Simulation summary

Compound  Space group  System  experiment  Theory  Remark  Result
Sn₃Ge₂Se₁₀  P-3m1  In substituting for Sn (site 2 of 2), 1-in-9 replacement  -  HSEsol  -  density of states within about 0.4 eV of the Fermi energy 0.277 states/eV per atom
Na₂LiRhH₆  Fm-3m  neutral Na vacancy defect, supercell of 40 atoms  -  r2SCAN  -  average outward displacement of the defect's nearest neighbors 0.158 Å; maximum host-atom displacement 0.242 Å
Fe₅Pt₄Pd (110) surface  P2/m  9.2 Å thin film  -  r2SCAN  doubtful: the cells may differ in a second way, such as a distortion that only some of them made, so their differences needn't come from the stated change  magnetization M 1.84 μB/atom
Ga6Te3S2  C2/m  -  -  PBEsol  -  density of states within about 0.4 eV of the Fermi energy 0.342 states/eV per atom
LaAuS2  Pc  As substituting for S (next to 2 Au), 1 in 16  -  r2SCAN  doubtful: this method may have relaxed the cell to another structure than the given one  substitution energy 1.84 eV
LaYAgCu  P4mm  -  -  HISS  -  density of states within about 0.2 eV of the Fermi energy 0.568 states/eV per atom
Rh3Pt  P63/mmc  (0001) surface, 8.8 Å film  -  rev-vdW-DF2  -  density of states within about 0.2 eV of the Fermi energy 2.075 states/eV per atom
Ba8AgAs5  I-4  Ge substituting for As (site 1 of 2), 5% Ge  -  B1WC  -  calculated energy separation between the highest filled and lowest empty states 0.883 eV; total spin magnetic moment of the cell 1 μ_B
Ba2CdSb2  Cmc21  (100) surface, 7.3 Å film  -  r²SCAN+SOC  doubtful: it includes the strain energy of another functional's geometry  surface energy per unit area 0.70 J m-2
Sc2GaAl2N5  R3m  -  -  r²SCANh  -  calculated largest gap near E_F 2.170 eV; calculated energy separation between the highest filled and lowest empty states 2.170 eV
AsSe₂  C2  isolated sheet, layer number N = 1  -  HSE03  -  calculated VBM–CBM gap 2.42 eV
SnHg₃Se₄  I-42m  In substituting for Hg (site 2 of 2), 1-in-12 replacement  -  HSE06  -  calculated largest gap near E_F 0.752 eV; calculated energy separation between the highest filled and lowest empty states 0.000 eV
Ba₂HfNbO₆  Fm-3m  -  -  r2SCAN  -  bulk modulus K 180 GPa
gallium oxide  Ia-3  -  Ga2O3 (monoclinic, C2/m): band gap 4.9 eV  HSE06@PBE  -  calculated largest gap near E_F 4.146 eV; calculated energy separation between the highest filled and lowest empty states 4.146 eV
Ti3FeN  Cmcm  -  -  r2SCAN  -  unit cell dimension a 2.988 Å; cell parameter along the b axis 10.39 Å; unit-cell parameter c 8.076 Å; ρ 5.654 g/cm^3; mean distance to the closest neighbouring atom 2.163 Å; shortest interatomic distance 2.093 Å
tungsten monoboride  C2/c  Pb substituting for W, 1-in-14 replacement  -  MACE-MPA-0 (machine-learned potential)  -  substitution energy 5.69 eV
Ti₄Ni₄Ge₃Si  Pm  Fe substituting for Ni (site 1 of 4), 1-in-8 replacement  -  r2SCAN  -  density of states within about 0.4 eV of the Fermi energy 0.540 states/eV per atom; spin polarisation of the electronic states near the Fermi level -12.18 %; total spin magnetic moment of the cell 1.796 μ_B; maximum site-projected spin moment 2.249 μ_B
1T-niobium disulfide  P-3m1  Si substituting for S, 1-in-18 replacement  -  r²SCAN+D3(BJ)  -  unit cell dimension a 3.371 Å; unit-cell parameter c 5.783 Å; mean dopant-site bond length (CN = 3) 2.566 Å; lattice volume change on a per-atom basis -1.571 %
Ra₂PdO₃ (001) surface  Immm  20.2 Å thin film  -  PBEsol  -  density of states within about 0.2 eV of the Fermi energy 0.177 states/eV per atom
Sr₃BiO₆  R-3  Sn substituting for Bi (site 2 of 2), 1-in-4 replacement  -  rev-vdW-DF2  -  substitution energy -0.13 eV
RbTlAu2I4  I222  (010) surface, 12.8 Å film  -  SCAN+rVV10  -  ionization energy 6.04 eV
MgHg₃SeTe₃ (11-20) surface  R3m  11.3 Å thin film  -  WC  doubtful: it includes the strain energy of another functional's geometry  surface energy per unit area 0.25 J m-2
potassium chromium disulfide  P-3m1  -  -  r2SCAN  -  magnetization M 0.75 μB/atom
ScCu₅Ga₇  Cm  Zn substituting for Ga (next to 4 Cu, 9 Ga and 1 Sc), 1-in-14 replacement  -  r2SCAN  -  density of states within about 0.4 eV of the Fermi energy 0.243 states/eV per atom